Simulation summary

Calculations on In4AlSb3As2 [Imm2, #44] with TASK yield an electron effective mass m* of 0.05 m_e. Calculations on strontium magnesium hydride (SrMg2H6) [P4/mmm, #123] with N12 yield an electron effective mass m* of 0.48 m_e.